Calculated properties

Calculations on the point defect Hf_Ta in Ti-Ta compound TiTa2 [I4/mmm, tetragonal] (1 of 18 replaced) with HSE (remark: doubtful: it includes the strain energy of another functional's geometry) yield a substitution energy E_sub of 0.06 eV. With optB86b-vdW, we obtain for Lu substituting for Mg in AlB2-type MgB2 [P6/mmm] (1 in 24) (remark: doubtful: it includes the strain energy of another functional's geometry) a substitution energy E_sub of -1.54 eV. Calculations on the point defect Hf_Nb (next to 2 As and 4 P) in AsNbPTa [P1, triclinic] (1 of 12 replaced) with HSE (remark: doubtful: it includes the strain energy of another functional's geometry) yield a substitution energy E_sub of -0.41 eV. Calculations on the point defect Pb_Mg (4-fold site) in magnesium germanide [P31m, trigonal] (1 of 18 replaced) with r2SCAN+rVV10 (remark: doubtful: it includes the strain energy of another functional's geometry) yield a substitution energy E_sub of 1.71 eV. With r2SCAN-L, we obtain for the point defect Ge_Cu (site 1 of 2) in tetragonal AsCu3S4 (1 of 12 replaced) (remark: doubtful: it includes the strain energy of another functional's geometry) a substitution energy E_sub of 1.05 eV. With r²SCAN, we obtain for Sb substituting for As (site 1 of 2) in Ga3NPAs [Cm] (1 in 6) a substitution energy E_sub of 1.16 eV. With GGA-PBEsol, we obtain for the point defect Pb_Ga in silver zinc gallium selenide (AgZn2GaSe4) [Pm, monoclinic] (1 of 4 replaced) a substitution energy E_sub of 0.89 eV. Calculations on Ge substituting for Cd in CdO [Fm-3m] (1 in 16) with r2SCAN+rVV10 yield a substitution energy E_sub of 0.45 eV. With BEEF-vdW, we obtain for Sn substituting for Ge in GeCu2O4 [C2/c] (1 in 4) (remark: doubtful: it includes the strain energy of another functional's geometry) a substitution energy E_sub of 0.60 eV. With GGA-PBEsol, we obtain for the point defect Fe_Co in Ta-Cr-Co compound Ta2CrCo3 [R-3m, rhombohedral] (1 of 12 replaced) a substitution energy E_sub of -0.05 eV. With optB88-vdW, we obtain for the point defect Ti_Sn in L12 Pd3Sn (1 of 8 replaced) (remark: doubtful: it includes the strain energy of another functional's geometry) a substitution energy E_sub of -0.69 eV. With HSE, we obtain for the point defect Hg_In (site 1 of 3) in indium aluminum arsenide (In5Al2As7) [I-4m2, tetragonal] (1 of 10 replaced) (remark: doubtful: it includes the strain energy of another functional's geometry) a substitution energy E_sub of 1.55 eV. Calculations on Zn substituting for Ga (site 2 of 3) in Sr2Rh3PtGa4 [P-4m2] (1 in 16) with HSE yield a substitution energy E_sub of 0.47 eV. With r²SCAN, we obtain for the point defect Nb_Zr in yttrium zirconium nitride (Y3Zr2N4) [P-3m1, trigonal] (1 of 8 replaced) a substitution energy E_sub of 1.61 eV. With LAK, we obtain for the point defect P_N (next to 2 Ga and 2 In) in indium gallium nitride (InGa4N5) [Imm2, orthorhombic] (1 of 15 replaced) (remark: doubtful: it includes the strain energy of another functional's geometry) a substitution energy E_sub of 1.93 eV. With mBEEF, we obtain for the point defect Na_Hf in hafnium titanium indium carbide (Hf2TiInC) [P2/m, monoclinic] (1 of 12 replaced) (remark: doubtful: it includes the strain energy of another functional's geometry) a substitution energy E_sub of 1.71 eV. With HSE, we obtain for the point defect Si_Bi in sodium indium bismuth iodide (Na2InBiI6) [R3, rhombohedral] (1 of 4 replaced) (remark: doubtful) a substitution energy E_sub of 1.87 eV. With r²SCAN, we obtain for the point defect In_Ir in yttrium iridate [Fd-3m, cubic] (1 of 8 replaced) a substitution energy E_sub of -1.74 eV. Calculations on the point defect Hg_Ga in Cu2Ga2SeTe3 [C2, monoclinic] (1 of 8 replaced) with r²SCAN yield a substitution energy E_sub of 0.96 eV. With GGA-PBEsol, we obtain for the point defect Cd_Ag in chalcopyrite silver aluminum sulfide (1 of 8 replaced) a substitution energy E_sub of 0.93 eV. Calculations on the point defect Te_P in chromium cobalt phosphide (CrCoP) [Pnma, orthorhombic] (1 of 8 replaced) with GGA-PBEsol yield a substitution energy E_sub of 3.59 eV. Calculations on the point defect Fe_Co in Ru-Co-Cu-Al compound Ru2CoCu2Al5 [P4mm, tetragonal] (1 of 4 replaced) with PET-OMat-S (machine-learned potential) yield a substitution energy E_sub of 0.44 eV. Calculations on the point defect S_O in BBr2KO3Zn2 [R32, rhombohedral] (1 of 12 replaced) with GGA-PBEsol yield a substitution energy E_sub of 2.84 eV. Calculations on the point defect Sn_Ge in GeSi7 [P-4m2, tetragonal] (1 of 4 replaced) with r²SCAN yield a substitution energy E_sub of 0.62 eV.